DFT results

Calculations on ThZr2F12 (space group C2/m) with PBE0 yield an energy of formation of -4.08 eV/atom. With HSE06 hybrid DFT, we obtain for Cs3Sn2I3Cl4 (space group I4/mmm) an energy of formation of -1.42 eV/atom.